Simulation summary

## bare β-Ga2O3(010), surface Ga atom (bonded to 3 O, and to N of the adsorbate; level with the adsorbate-free surface's top heavy atom; one of 2 alike) beside the adsorbed product of the step Hf(NMe2)4 → Hf(NMe2)3* + NMe2*, coverage 0.73 per nm²
PBEsol ΔSCF on r2SCAN+rVV10 geometries results
remark: its lab check passed, but had no case like this; the surface is metastable, as it has a lower form; the product may have lower forms
ΔEB(Ga 2p3/2) relative to the substrate line: -0.28 eV

## clean GaN(101̄0) surface, surface Ga atom (bonded to 3 N, and to Mo of the adsorbate; level with the adsorbate-free surface's top heavy atom) beside intact adsorbed Mo(CO)6, coverage 1.01 per nm²
PBEsol ΔSCF on r2SCAN+rVV10 geometries results
remark: its lab check passed, but had no case like this
ΔEB(Ga 2p3/2) relative to the substrate line: 0.92 eV